DFT results

Compound, System, Functional, Remark, Transition level above valence band of GaN (+1/0) [eV]
vacant N site near the interface of Si3N4 on both polar faces of GaN, "Si3N4/GaN interface #2 (N-polar, (000-1)), 4.0 Å on the amorphous Si3N4 side, bonded to 3 Si", TASK, one site in one model; one charge is only metastable; the same calculation in HSE06 missed its lab check, 3.42